Calculated properties

* orthorhombic TiVWSi6 (Fmm2, #42): HSE06 mean density of states in a window of roughly ±0.2 eV centred on EF 0.219 states/eV per atom